DFT results

r²SCAN run on PtAg (No. 166) finished: a-axis lattice constant = 2.795 Å, lattice parameter c = 28.40 Å, calculated density = 15.71 g/cm^3, average nearest-neighbor distance ⟨d_NN⟩ = 2.795 Å, shortest interatomic distance = 2.795 Å